Relaxed structures from a DFT study of SiH2CH3 adsorbed on Sc/Si-terminated ScSi(010) (axes c < a < b)

They can include metastable forms and reference structures, such as a clean host or a free molecule. Learned potentials proposed many of the starting structures, and made any amorphous part.

A slab (CH5Sc32Si33), relaxed in rev-vdW-DF2 with the first 32 atoms held:
71
Lattice="10.8048 0 0 -0.896 10.7675 0 0 0 25" pbc="T T F"
Sc 0.619 0.673 6
Sc 6.022 0.673 6
Sc 3.096 3.365 6
Sc 8.499 3.365 6
Sc 0.171 6.057 6
Sc 5.574 6.057 6
Sc 2.648 8.749 6
Sc 8.051 8.749 6
Si 3.321 0.673 6.562
Si 8.723 0.673 6.562
Si 0.395 3.365 6.562
Si 5.798 3.365 6.562
Si 2.873 6.057 6.562
Si 8.275 6.057 6.562
Si -0.053 8.749 6.562
Si 5.35 8.749 6.562
Si 4.559 2.019 8.182
Si 9.961 2.019 8.182
Si 1.634 4.711 8.182
Si 7.036 4.711 8.182
Si 4.111 7.403 8.182
Si 9.514 7.403 8.182
Si 1.186 10.095 8.182
Si 6.588 10.095 8.182
Sc 1.858 2.019 8.744
Sc 7.26 2.019 8.744
Sc 4.335 4.711 8.744
Sc 9.738 4.711 8.744
Sc 1.41 7.403 8.744
Sc 6.812 7.403 8.744
Sc 3.887 10.095 8.744
Sc 9.289 10.095 8.744
Sc 9.954 2.036 10.934
Sc 7.032 4.698 10.938
Sc 4.099 7.397 10.938
Sc 9.515 7.388 10.941
Sc 1.204 10.088 10.934
Sc 6.574 10.094 10.941
Sc 4.588 2.008 10.953
Sc 1.621 4.738 10.952
Si 1.912 2.078 11.423
Si 7.268 2.003 11.523
Si 4.328 4.702 11.506
Si 9.736 4.718 11.517
Si 1.394 7.409 11.522
Si 6.811 7.4 11.488
Si 3.895 10.094 11.517
Si 9.256 10.058 11.454
Si 0.653 0.709 12.827
Si 8.468 3.38 13.132
Si 2.667 8.718 13.131
Si 8.036 8.732 13.14
Si 6.042 0.664 13.211
Si 3.085 3.351 13.176
Si 0.162 6.075 13.21
Si 5.571 6.053 13.16
Sc 3.247 0.612 13.638
Sc 0.342 3.287 13.637
Sc 5.784 3.365 13.592
Sc 2.874 6.042 13.592
Sc 8.261 6.057 13.588
Sc 5.352 8.734 13.588
Sc 8.871 0.691 13.706
Sc -0.046 8.897 13.705
H 10.101 1.81 15.007
H 0.969 10.212 15.005
Si 0.444 0.481 15.204
H 2.064 2.19 16.259
C 1.336 1.438 16.611
H 1.877 0.72 17.247
H 0.587 1.959 17.228
